Simulation summary

## (110) surface of silicon with every outermost atom terminated by a single hydrogen atom, etch step H2O2(g) → H2O (near the surface, with no covalent bond to it) + O (on the site's own Si and its neighbour H), with the surface's Si-H parted (the first reaction of H2O2 near the Si-Si back bond of (*Si)(*SiH)2SiH), simulation box with 1.25 nm² in-plane area
r2SCAN+rVV10 results
outward dipole moment of the cell at the TS relative to the unreacted surface: -0.09 e Å
Hirshfeld partial charge on the reacting silicon in the transition state: 0.00 e
μ_⊥(products adsorbed) − μ_⊥(initial surface) per cell, positive toward the vacuum: 0.01 e Å

## chlorine-passivated Si0.5Ge0.5(100)-2×1 surface with a single Cl bonded to every dimer atom, etch step (*Ge)(*Si)GeCl2 + HCl(g) → (*Ge)GeCl3 + *SiH (HCl breaking the Ge-Si back bond; once the site has reacted with 1 Cl2), the Ge whose 2.44 Å bond is severed, initially bonded to Cl (2.18, 2.27 Å), Si (2.44 Å) and Ge (2.52 Å), simulation cell of 1.22 nm²
r2SCAN+rVV10 results
remark: includes the strain of a crowded layer; one random arrangement of the alloy
Δμ per cell along the outward normal (final minus initial surface, any gaseous product removed): -0.02 e Å

## hydroxylated α-Al2O3(0001), with 5.1 terminal OH and 5.1 bridging OH per nm², reaction O-H* + ZrCl4 → O-ZrCl3* + HCl (first ligand exchange), 1.37 nm² cell
r2SCAN+rVV10 results
reaction-induced change in the cell's outward surface dipole, with any gaseous byproduct removed, relative to the surface before the step: -0.10 e Å

## adsorbate-free AlN(10-10), etch step CHF3(g) → CF2 (near the surface, with no covalent bond to it) + F (on 1 Al) + H (on 1 N) (CHF3 breaking its C-F bond), simulation box with 0.93 nm² in-plane area
r2SCAN+rVV10 results
remark: other bonds change too
outward dipole moment of the cell at the TS relative to the unreacted surface: 0.09 e Å